Calculated properties

With r²SCAN, we obtain for rhombohedral Al7Au3Nd [R-3c, rhombohedral] a ⟨q_Bader⟩(Nd) of 1.53 e, a ⟨q_Bader⟩(Au) of -3.53 e and a ⟨q_Bader⟩(Al) of 1.30 e. With r²SCAN, we obtain for orthorhombic Zn4AuMg [Cmcm, orthorhombic] a ⟨q_Bader⟩(Mg) of 1.57 e, a ⟨q_Bader⟩(Au) of -1.23 e and a ⟨q_Bader⟩(Zn) of -0.09 e. With r2SCAN+rVV10, we obtain for monoclinic CuCsTe3 [C2/c, monoclinic] a ⟨q_Bader⟩(Cs) of 0.76 e, a ⟨q_Bader⟩(Cu) of 0.19 e and a ⟨q_Bader⟩(Te) of -0.32 e. Calculations on tetragonal Ti2ZnLa2O8 [P-4m2, tetragonal] with r²SCAN yield a ⟨q_Bader⟩(La) of 2.13 e, a ⟨q_Bader⟩(Zn) of 1.37 e, a ⟨q_Bader⟩(Ti) of 2.31 e and a ⟨q_Bader⟩(O) of -1.28 e. With r²SCAN, we obtain for tetragonal Sn3Gd5O [I4/mcm, tetragonal] a ⟨q_Bader⟩(Gd) of 1.39 e, a ⟨q_Bader⟩(Sn) of -1.84 e and a ⟨q_Bader⟩(O) of -1.42 e. With r²SCAN, we obtain for orthorhombic AuCuMg4La2 [Amm2, orthorhombic] a ⟨q_Bader⟩(La) of 1.12 e, a ⟨q_Bader⟩(Mg) of 0.91 e, a ⟨q_Bader⟩(Cu) of -2.78 e and a ⟨q_Bader⟩(Au) of -3.08 e. Calculations on rhombohedral Ga2LaKI6 [R3, rhombohedral] with r2SCAN+rVV10 yield a ⟨q_Bader⟩(K) of 0.84 e, a ⟨q_Bader⟩(La) of 1.88 e, a ⟨q_Bader⟩(Ga) of 0.56 e and a ⟨q_Bader⟩(I) of -0.64 e. Calculations on tetragonal IrBa3O7 [P4/mbm, tetragonal] with r²SCAN yield a ⟨q_Bader⟩(Ba) of 1.61 e, a ⟨q_Bader⟩(Ir) of 2.52 e and a ⟨q_Bader⟩(O) of -1.05 e. Calculations on monoclinic ZrMnTe3 [P21/m, monoclinic] with r2SCAN+rVV10 yield a ⟨q_Bader⟩(Mn) of 0.99 e, a ⟨q_Bader⟩(Zr) of 1.71 e and a ⟨q_Bader⟩(Te) of -0.90 e. With r2SCAN+rVV10, we obtain for monoclinic Tl3Cs2Cl5 [C2/m, monoclinic] a ⟨q_Bader⟩(Cs) of 0.86 e, a ⟨q_Bader⟩(Tl) of 0.71 e and a ⟨q_Bader⟩(Cl) of -0.77 e. Calculations on rhombohedral Rh7Ba3B2 [R-3m, rhombohedral] with r²SCAN yield a ⟨q_Bader⟩(Ba) of 1.12 e, a ⟨q_Bader⟩(Rh) of -0.49 e and a ⟨q_Bader⟩(B) of 0.05 e. Calculations on tetragonal Pd2USi2 [I4/mmm, tetragonal] with r²SCAN yield a ⟨q_Bader⟩(U) of 1.61 e, a ⟨q_Bader⟩(Pd) of -0.71 e and a ⟨q_Bader⟩(Si) of -0.09 e.